Calculated properties

Mg8Rh2Au (C2/m), (001) surface, 18.5 Å film; hybrid DFT (HSE06) (remark: doubtful: it includes the strain energy of another functional's geometry); surface energy per unit area: 1.43 J m⁻²
VIr₂ (I4₁/amd, #141), (001) facet, slab thickness = 11.5 Å; PET-OMat-S (machine-learned potential); surface energy per unit area: 3.18 J m⁻²
PdCo₂Ge₂ (P4/mbm, #127), (101) facet, slab thickness = 8.8 Å; PET-OMat-S (machine-learned potential); surface energy per unit area: 1.44 J m⁻²
WCo (R3̄m, #166), (101̄0) facet, slab thickness = 6.2 Å; r2SCAN+rVV10 (remark: doubtful: it includes the strain energy of another functional's geometry); surface energy per unit area: 3.08 J m⁻²
InGa₄AsSb₄ (Imm2, #44), (100) facet, slab thickness = 4.3 Å; r2SCAN+SOC (remark: doubtful: it includes the strain energy of another functional's geometry); surface energy per unit area: 0.45 J m⁻²
MgYAlGe₂ (P3m1, #156), (112̄0) facet, slab thickness = 8.5 Å; DFT (LDA) (remark: doubtful: it includes the strain energy of another functional's geometry); surface energy per unit area: 1.14 J m⁻²
InGaAsSb (P2221), (110) surface, 17.3 Å film; hybrid DFT (HSE06) (remark: doubtful: it includes the strain energy of another functional's geometry); surface energy per unit area: 0.45 J m⁻²
Na₂Tl₃Br₅ (C2/m, #12), (100) facet, slab thickness = 12.7 Å; DFT-PBEsol; surface energy per unit area: 0.21 J m⁻²
Ni2AuCu (I-4m2), (100) surface, 5.5 Å film; DFT (LDA) (remark: doubtful: it includes the strain energy of another functional's geometry); surface energy per unit area: 2.57 J m⁻²
CsAlH₂ (Cmcm, #63), (100) facet, slab thickness = 8.9 Å; vdW-DF3-opt2 (remark: doubtful: it includes the strain energy of another functional's geometry); surface energy per unit area: 0.41 J m⁻²
Ti4C2AsP (P-6m2), (11-20) surface, 6.3 Å film; DFT (r2SCAN); surface energy per unit area: 2.23 J m⁻²
LaRu2Ge2 (I4/mmm), (100) surface, 6.4 Å film; DFT-PBEsol; surface energy per unit area: 1.97 J m⁻²
KZnP (P-6m2), (11-20) surface, 10.1 Å film; DFT-PBEsol; surface energy per unit area: 0.59 J m⁻²
PtAuAg₂ (C2/m, #12), (010) facet, slab thickness = 8.5 Å; EAM (force field); surface energy per unit area: 1.41 J m⁻²
Ag₂GeSTe₂ (Cmc2₁, #36), (010) facet, slab thickness = 10.9 Å; DFT-PBEsol; surface energy per unit area: 0.23 J m⁻²
Ba3CaMg (Cmcm), (001) surface, 6.2 Å film; hybrid DFT (HSE06) (remark: doubtful: it includes the strain energy of another functional's geometry); surface energy per unit area: 0.30 J m⁻²
MnPd₃Al₄ (P4/mmm, #123), (110) facet, slab thickness = 10.5 Å; DFT (r2SCAN) (remark: doubtful); surface energy per unit area: 1.41 J m⁻²
TiPdIn (P6₃/mmc, #194), (101̄0) facet, slab thickness = 16.0 Å; hybrid DFT (HSE06) (remark: doubtful: it includes the strain energy of another functional's geometry); surface energy per unit area: 1.77 J m⁻²
Ti₃Co₂Ga₃ (P6̄2m, #189), (101̄0) facet, slab thickness = 17.1 Å; DFT-PBEsol; surface energy per unit area: 2.51 J m⁻²
CoCu₃Al₆ (P3m1, #156), (112̄0) facet, slab thickness = 8.1 Å; r2SCAN+rVV10; surface energy per unit area: 1.65 J m⁻²
V₇Pt (I4/mmm, #139), (100) facet, slab thickness = 4.2 Å; MACE-MPA-0 (machine-learned potential); surface energy per unit area: 2.27 J m⁻²
Ta₄Mo (R3̄m, #166), (0001) facet, slab thickness = 14.1 Å; EAM (force field); surface energy per unit area: 2.72 J m⁻²
USbSe (P4/nmm, #129), (100) facet, slab thickness = 4.1 Å; MACE-MPA-0 (machine-learned potential); surface energy per unit area: 0.52 J m⁻²
HfMoSi₄ (P4/mmm, #123), (101) facet, slab thickness = 12.0 Å; DFT-PBEsol; surface energy per unit area: 2.10 J m⁻²